Mn2AlAu intermetallic in P4/mmm | r2SCAN | magnetic moment: 1.72 Bohr magnetons per atom